Compound; Space group; System; Method; Result
BaCuO2; P4/mmm; -; r2SCAN+U; density 6.39 g/cm³
B20 CoSi; P213; -; PBEsol; net moment 0.00 μB per atom
tetragonal Al10Ga4Ca2Sr10O32Te; No. 82; Be_{Al} center; the study of a defect (r2SCAN, against HSE06's band edges, with one trapped carrier's self-interaction removed); dopant's formation energy in mid-gap 0.34 eV
tetragonal Mo3C; No. 129; (001) face; PBEsol; work function 4.27 eV